DFT (r2SCAN) predicts that a neutral vacant rhodium site in In2PtRhBa (space group P4/nmm) (30-atom cell) has a mean outward shift of the defect site's first shell of neighbours of -0.075 Å and a largest shift of a host atom of 0.113 Å.

DFT (r2SCAN) gives a neutral vacant oxygen site (site 3 of 6) in ScYLa2O6 (space group Pm) (30-atom cell) a mean outward shift of the defect site's first shell of neighbours of 0.054 Å and a largest shift of a host atom of 0.069 Å.

DFT (r2SCAN) gives a neutral vacant lanthanum site (next to 1 Al and 6 Sn) in Sn3AlLa4 (space group Pmm2) (32-atom cell) a mean outward shift of the defect site's first shell of neighbours of 0.006 Å and a largest shift of a host atom of 0.136 Å.

DFT (r2SCAN) gives a neutral vacant indium site in InCuPdRh (space group F-43m) (32-atom cell) a mean outward shift of the defect site's first shell of neighbours of -0.144 Å and a largest shift of a host atom of 0.203 Å.

DFT (r2SCAN) gives a neutral Se-on-Rh antisite in LaRh6Se8 (space group R-3) (30-atom cell) a mean outward shift of the defect site's first shell of neighbours of 0.196 Å and a largest shift of a host atom of 0.568 Å.

DFT (r2SCAN) gives a neutral germanium antisite on the titanium site (14-fold site) in Ti5GeSi2 (space group Fmmm) (32-atom cell) a mean outward shift of the defect site's first shell of neighbours of 0.019 Å and a largest shift of a host atom of 0.190 Å.

DFT (r2SCAN) gives a neutral vacant magnesium site in Co4ScMgB4 (space group P4/mmm) (40-atom cell) a mean outward shift of the defect site's first shell of neighbours of -0.022 Å and a largest shift of a host atom of 0.047 Å.

DFT (r2SCAN) predicts that a neutral vacant zinc site (site 2 of 3) in Zn6S5Se (space group P31m) (36-atom cell) has a mean outward shift of the defect site's first shell of neighbours of -0.029 Å and a largest shift of a host atom of 0.070 Å.

DFT (r2SCAN) gives a neutral vacant arsenic site (site 2 of 3) in Ga7InP2As6 (space group Cmm2) (32-atom cell) a mean outward shift of the defect site's first shell of neighbours of -0.185 Å and a largest shift of a host atom of 0.980 Å.

DFT (r2SCAN) predicts that a neutral gallium antisite on the lanthanum site in Ga3InNi4La2 (space group P-4m2) (30-atom cell) has a mean outward shift of the defect site's first shell of neighbours of -0.032 Å and a largest shift of a host atom of 0.194 Å.

DFT-PBEsol predicts that a neutral Co vacancy (next to 4 Ga and 4 Zn) in Co4ZnGa3 (space group P4/mmm) (32-atom cell) has a mean outward shift of the defect site's first shell of neighbours of -0.061 Å and a largest shift of a host atom of 0.069 Å.

DFT (r2SCAN) gives a neutral vacant gold site in Au2Ni7 (space group P-31m) (27-atom cell) a mean outward shift of the defect site's first shell of neighbours of -0.070 Å and a largest shift of a host atom of 0.282 Å.

DFT (r2SCAN) predicts that a neutral vacant tin site in SnTl2MgS4 (space group I-42m) (32-atom cell) (remark: doubtful: the cell's symmetry or starting geometry may have kept it from a lower structure) has a mean outward shift of the defect site's first shell of neighbours of 0.233 Å and a largest shift of a host atom of 0.973 Å.

DFT-PBEsol predicts that a neutral vacant boron site in Ir2BaB2 (space group I4/mmm) (25-atom cell) has a mean outward shift of the defect site's first shell of neighbours of 0.018 Å and a largest shift of a host atom of 0.061 Å.

DFT (r2SCAN) gives a neutral vacant aluminum site (6-fold site) in Al11Sr3 (space group Immm) (42-atom cell) a mean outward shift of the defect site's first shell of neighbours of 0.100 Å and a largest shift of a host atom of 0.394 Å.

DFT (r2SCAN) gives a neutral vacant oxygen site (next to 4 Nb) in Mn3Nb6O11 (space group P-3m1) (40-atom cell) (remark: not the ground state) a mean outward shift of the defect site's first shell of neighbours of 0.006 Å and a largest shift of a host atom of 0.039 Å.

DFT (r2SCAN) predicts that a neutral vacant niobium site in NbTi2Si2 (space group P4/mbm) (30-atom cell) has a mean outward shift of the defect site's first shell of neighbours of -0.035 Å and a largest shift of a host atom of 0.044 Å.

DFT-PBEsol gives a neutral indium antisite on the gallium site in AlGaIn2As4 (space group P3m1) (32-atom cell) a mean outward shift of the defect site's first shell of neighbours of 0.118 Å and a largest shift of a host atom of 0.147 Å.

DFT (r2SCAN) predicts that a neutral arsenic antisite on the antimony site (site 2 of 3) in GaIn7As5Sb3 (space group Pm) (32-atom cell) has a mean outward shift of the defect site's first shell of neighbours of -0.138 Å and a largest shift of a host atom of 0.169 Å.

DFT (r2SCAN) predicts that a neutral nickel antisite on the titanium site in Ni5TiSi (space group P4/mmm) (28-atom cell) has a mean outward shift of the defect site's first shell of neighbours of -0.026 Å and a largest shift of a host atom of 0.038 Å.

DFT (r2SCAN) predicts that a neutral Ru vacancy in LaRuIn5 (space group P4/mmm) (28-atom cell) has a mean outward shift of the defect site's first shell of neighbours of -0.014 Å and a largest shift of a host atom of 0.014 Å.

DFT (r2SCAN) gives a neutral Pd vacancy in Sc2PdAu (space group P4/mmm) (32-atom cell) a mean outward shift of the defect site's first shell of neighbours of -0.033 Å and a largest shift of a host atom of 0.033 Å.

DFT (r2SCAN) gives a neutral vacant magnesium site (site 3 of 4) in Y2Mg3 (space group P4/mmm) (40-atom cell) (remark: doubtful: the result may have an error that comes from the set-up or the analysis) a mean outward shift of the defect site's first shell of neighbours of -0.047 Å.

DFT (r2SCAN) predicts that a neutral vacant magnesium site in PtIrScMg (space group P4mm) (32-atom cell) has a mean outward shift of the defect site's first shell of neighbours of -0.029 Å and a largest shift of a host atom of 0.127 Å.